First-principles data

formula & space group & functional & result \\
\hline
Sc₂NbRu₃ & Cmmm & r2SCAN & Vzz(Sc) -0.39 ×10²¹ V/m²; η of the EFG at Sc 0.01; absolute value of the nuclear quadrupole coupling constant of scandium 2.09 MHz; maximum scandium nuclear quadrupole resonance (NQR) frequency 0.448 MHz; Vzz(Nb) 2.46 ×10²¹ V/m²; η of the EFG at Nb 0.29 \\
WPd₆Al & P4/mmm & r2SCAN & Vzz(W) 3.56 ×10²¹ V/m²; η of the EFG at W 0.00; Vzz(Al) 0.01 ×10²¹ V/m² \\
ZrPd₂Zn₂ & C2/m & r2SCAN & Vzz(Zr) 9.59 ×10²¹ V/m²; η of the EFG at Zr 0.38; absolute value of the nuclear quadrupole coupling constant of zirconium 40.8 MHz; maximum zirconium nuclear quadrupole resonance (NQR) frequency 11.9 MHz; Vzz(Pd) -4.31 ×10²¹ V/m²; η of the EFG at Pd 0.25 \\
CsBaBiCl6 & P-31c & r2SCAN+rVV10 & Vzz(Cs) 2.61 ×10²¹ V/m²; η of the EFG at Cs 0.00; absolute value of the nuclear quadrupole coupling constant of cesium 0.217 MHz; maximum cesium nuclear quadrupole resonance (NQR) frequency 0.046 MHz; Vzz(Ba) 5.99 ×10²¹ V/m²; η of the EFG at Ba 0.00 \\